Simulation summary

* triclinic Bi4Nb10O36TcW (space group P-1): r2SCANh (remark: the magnetic order is undecided) magnetic moment per atom 0.06 μB per atom
* orthorhombic Ga10GeRu12Ta3 (space group Amm2): r2SCAN meta-GGA magnetic moment per atom 0.00 μB per atom
* orthorhombic La2Rh (space group Pnma): r2SCAN meta-GGA magnetic moment per atom 0.00 μB per atom
* SrV4O8 (space group C2/m): r2SCAN+U (remark: the magnetic order is undecided) magnetic moment per atom 0.46 μB per atom
* trigonal Cu6FeNi8 (space group P-3m1): r2SCAN meta-GGA (remark: the magnetic order is undecided) magnetic moment per atom 0.00 μB per atom
* rhombohedral Al2N7Ti8 (space group R-3m): r2SCAN meta-GGA magnetic moment per atom 0.00 μB per atom
* hexagonal Co2Cr (space group P6_3/mmc): revTPSS magnetic moment per atom 0.00 μB per atom
* rhombohedral Ce6O12U (space group R-3): r2SCAN meta-GGA (remark: the magnetic order is undecided) magnetic moment per atom 0.32 μB per atom
* tetragonal F35K17Mg9OSr (space group I4mm): r2SCAN+rVV10 magnetic moment per atom 0.00 μB per atom
* NiPdSi2 (space group P21/m): r2SCAN meta-GGA magnetic moment per atom 0.00 μB per atom
* GdAg15Al7[BO3(OH)](BO4)7 (space group P1): r2SCAN meta-GGA (remark: the magnetic order is undecided) magnetic moment per atom 0.11 μB per atom
* Ba2As (space group P-3m1): r2SCAN+rVV10 magnetic moment per atom 0.00 μB per atom
* monoclinic lutetium disilicate (Lu2Si2O7) (space group C2/m): r2SCAN meta-GGA magnetic moment per atom 0.00 μB per atom
* trigonal Cu4Te (space group P-3): r2SCAN meta-GGA magnetic moment per atom 0.00 μB per atom
* cubic Ge23N32Ru (space group P-43m): r2SCANh magnetic moment per atom 0.00 μB per atom
* monoclinic Ba2O6SrW (space group C2/m): r2SCAN meta-GGA magnetic moment per atom 0.00 μB per atom
* tetragonal Ba9O17Sn4 (space group I-4): r2SCAN meta-GGA magnetic moment per atom 0.00 μB per atom
* monoclinic O40PoTa7V7W (space group Cm): r2SCANh magnetic moment per atom 0.00 μB per atom
* trigonal Al2GeNiO6 (space group P-3m1): r2SCAN+U magnetic moment per atom 0.00 μB per atom
* Fe2CoRu (space group Fm-3m): OFR2 magnetic moment per atom 2.19 μB per atom
* K2Pt2Te (space group Fmmm): r2SCAN+rVV10 magnetic moment per atom 0.00 μB per atom
* orthorhombic MoO6TeZn (space group P2_12_12): r2SCAN meta-GGA magnetic moment per atom 0.00 μB per atom
* orthorhombic BeLu2S4 (space group Pnma): r2SCAN meta-GGA magnetic moment per atom 0.00 μB per atom
* tetragonal LaRuSc3Sn2Sr (space group P4mm): r2SCAN meta-GGA (remark: the magnetic order is undecided) magnetic moment per atom 0.10 μB per atom